rocksalt ClK (Fm-3m) | PBE0@PBE | calculated band gap 7.4 eV; vs experiment: band gap = 8.5 eV (NaCl structure, approximate value)
tantalum carbide TaC, (110)-oriented film, ~8 Å thick, outermost Ta replaced by Zr | PW91 | vacuum work function 3.2 eV